Simulation summary

cubic Ta-Co-Ga-Al compound Ta4Co8Ga3Al (Pm-3m) by DFT-r2SCAN => bulk modulus 218 GPa
rhombohedral Cd7Te6S (R3m) by DFT-r2SCAN => bulk modulus 42 GPa
tetragonal ordered W0.8Mo0.2 (I4/m) by DFT-r2SCAN => bulk modulus 311 GPa
ScHf2TaC4 (R-3m) by DFT-r2SCAN => bulk modulus 239 GPa
hexagonal Th5Si3 (thorium silicide) (P6_3/mcm) by DFT-r2SCAN => bulk modulus 83 GPa
Ba2In2O5 (Ima2) by r2SCAN+U => bulk modulus 103 GPa
trigonal Zr18Sc9K8O18N18 (P3m1) by DFT-r2SCAN => bulk modulus 149 GPa
cubic SrZn4S5 (strontium zinc sulfide) (P2_13) by r2SCAN+rVV10 => bulk modulus 63 GPa
Mg2Hg8SeS9 (P1) by r2SCAN+rVV10 => bulk modulus 27 GPa
monoclinic Ni(HCO2)2·2H2O (P2_1/c) by r2SCAN+U => bulk modulus 36 GPa
cubic Bi2MgTe4 (bismuth magnesium telluride) (Fd-3m) by r2SCAN+rVV10 => bulk modulus 42 GPa
W3SbSe5 (Cm) by r2SCAN+rVV10 => bulk modulus 48 GPa